Crystal  Symmetry  Case  Theory  Remark  Result
silicon (Si)  Fd-3m  Si primary knock-on atom (PKA), single 14.3 eV recoil along [0.77 -1 0.16] in a 144-atom cell at 0 K, 4-fold Si coordination, launched 43° from the vector to a bonded neighbour, initial line of flight passing 0.7 Å from the Si atom 3.8 Å ahead  RPBE on r2SCAN geometries  not checked against measurements  max. PE over trajectory frames (perfect lattice taken as zero) 10.86 eV
product complex for the gas-phase ligand-exchange reaction ZrCl4 + Al(CH3)3 → Zr(CH3)Cl3 + Al(CH3)2Cl  -  S = 0  ωB97X-D3(BJ)  -  d(Zr–Cl) for the bond broken by the reaction 2.58 Å; zirconium-chlorine bond order from Mayer analysis for the bond that the reaction breaks 0.57; d(Al–C) for the bond broken by the reaction 4.29 Å; aluminum-carbon bond order from Mayer analysis for the bond that the reaction breaks 0.00; Zr–C separation for the bond created by the reaction 2.16 Å; Mayer bond order of the Zr–C bond formed in the reaction 1.18
monoclinic gallium oxide  -  Te substituting for O, at the O site with 3 Ga neighbors (average distance 1.91 Å), spin moment 0 μB in the +4 charge state and 1 μB in the +3 charge state  r2SCAN meta-GGA  the same atoms are lower as another defect; a lower electronic state was found; one charge is never the lowest (negative U); from an extrapolated curve; such values missed their lab check  Franck–Condon relaxation energy in charge state +3 after a vertical transition from charge state +4 1.80 eV
Al3YN4  Cm  W substituting for Y, alloy with ordered site occupancies  HSE06 hybrid DFT  spin-orbit coupling matters here, and is left out; less sure for a partly filled d or f shell; the host's gap may be too narrow  ε(2+/3+) − Ev 1.63 eV; Ec − ε(2+/3+) 2.11 eV; ε(1+/2+) − Ev 2.26 eV; Ec − ε(1+/2+) 1.48 eV; ε(0/1+) − Ev 2.94 eV; donor ionization energy (0/1+) 0.80 eV
the gas-phase reaction SbH2(OMe) → SbH3 + HCHO  -  -  transition-state theory on ωB97M-V//PBE0-D3(BJ)  not checked against measurements  lg(k∞/s⁻¹) at T = 200 °C -13.6; lg(k∞/s⁻¹) at T = 300 °C -8.9; lg(k∞/s⁻¹) at T = 400 °C -5.6
monoclinic hafnium oxide  P21/c  complex formed by Si substituting for Hf and the O vacancy, charge +1, spin 1/2, on the O site with 3 Hf at a mean 2.08 Å, about C1 symmetry, nucleus: O with 3 Hf at 2.04 to 2.11 Å, 3.53 Å from the atom with the most spin  PBEsol on HSE06 geometries  this charge is never the stable one  isotropic hyperfine parameter a for ¹⁷O -12.3 MHz; anisotropic ¹⁷O hyperfine coupling constant b (A∥ = a + 2b) -3.40 MHz; nuclear quadrupole coupling constant of ¹⁷O 0.68 MHz; ∫(ρ↑ − ρ↓) dV over the atom's Voronoi cell 0.054 electrons
O-deficient, Bi-doped monoclinic ZrO2 (P21/c), 6.25% of cation sites holding Bi and 1.56% of O sites empty for charge neutrality  -  relaxed lattice parameters and positions (zero stress), one Zr30Bi2O63 SQS, no configurational averaging  r2SCAN+rVV10  -  mass per unit volume 6.100 g cm⁻³; effective frequency of the polar phonons 336 cm^-1
amorphous Al2O3 with 7.2 OH per nm²  -  dicarbonyl(methylcyclopentadienyl)(nitrosyl)molybdenum adsorbed on a full inhibitor layer of acetylacetone (enol) (bound by Hacac + OH* → C5H7O2* + H2O; 3.6 per nm²), 1.11 nm² cell  optB88-vdW//r2SCAN+rVV10  not checked against measurements; one patch of a glass that a learned potential made; the slab has a lower form  ΔE_ads for the molecularly adsorbed state (negative = stable) -0.78 eV
an isolated pair of neutral Na and Xe atoms  -  lowest electronic state found, classical scattering by the repulsive part of the potential, Xe striking Na at rest, by laboratory energy  scalar-relativistic r2SCAN  not checked against measurements; the basis may hold a barely bound electron too tightly  Sn at 20133 eV 2680 eV Å²
unsupported (011) nanosheet comprising 8 cationic layers of m-Hf0.5Zr0.5O2 (P21/c)  -  Hf and Zr ordered on alternate planes, bare slab biaxially strained by +3%  HSE06 on r2SCAN+rVV10 geometries  not checked against measurements  surface energy γ (mean of both faces, relative to the equally strained crystal) 1.41 J m⁻²; energy above the unstrained bulk P21/c phase 489.3 meV per cation; energy of the corresponding bulk at the same strain with respect to unstrained monoclinic (P21/c) bulk 52.0 meV per cation; absolute vacuum-level difference between the two surfaces 0.06 eV
gaseous SiEtCl2⁻  -  singlet, anion of: dichloro(ethyl)silicon  ωB97X-D3(BJ)  -  Si Hirshfeld charge -0.07 e; Hirshfeld charge on the ethyl group -0.30 e; partial charge per Cl atom (Hirshfeld) -0.32 e
gaseous SnEt⁻  -  triplet, anion of: ethyltin  ωB97X-D3(BJ)  -  center–ligand internuclear distance R(Sn–C) 2.251 Å